Calculated properties

Bi12GeO20 (I23) by r2SCAN meta-GGA -> highest piezoelectric coupling k² for thickness-shear vibration 12.3 %, largest transverse piezoelectric stress coefficient e31,f of a film clamped in plane 1.48 C m⁻², max. harvester FoM e31,f²/ε 6.3 GPa
Hf3GeO8 (I-42m) by r2SCAN+rVV10 -> calculated band-gap energy 5.2 eV
CdAlSbTe (Pmm2) by r2SCAN meta-GGA -> calculated minimum direct band gap 0.73 eV
LiCuIn2Te4 (I-4) by r2SCAN+rVV10 -> maximum directional lattice thermal conductivity at 300 K from the Boltzmann transport equation with r2SCAN 5.46 W/m·K